compound & space group & system & functional & V/N [Å3/atom] \\
\hline
La$_2$PN & P4/mmm & - & DFT-r2SCAN & 23.6 \\
MnTm$_2$B$_2$ & Pnma & - & DFT-PBE & 16.7 \\
LuGa2AlO6 & R3 & - & SevenNet-l3i5 (machine-learned potential) & 10.6 \\
BiCu & R-3m & - & DFT (LDA) & 20.5 \\
Hg$_2$CdMgS$_4$ & Pmm2 & - & DFT-PBE & 25.7 \\
monoclinic Ru4HfSrSi4 & C2/m & (010)-plane biaxial strain: +0.8% & DFT-PBEsol & 16.3 \\
GeSb$_2$S$_4$ & R-3m & biaxially strained by +0.5% in the (0001) plane & r²SCAN+rVV10 & 22.7 \\
Cd$_2$SrAs$_2$ & P-3m1 & +2% [1-100] uniaxial strain & optB88-vdW & 26.5 \\